DFT results

With ωB97M-V//ωB97X-D3(BJ), we obtain for gaseous La(CF3)2 (name: bis(trifluoromethyl)lanthanum) a La 5d share of the orbital emptied by vertical ionization of 52 %, a La 6s share of the orbital emptied by vertical ionization of 40 %, a share of the orbital emptied by vertical ionization that lies outside the free atoms' occupied shells of 8 % and a root-mean-square radius of the orbital emptied by vertical ionization of 2.1 Å.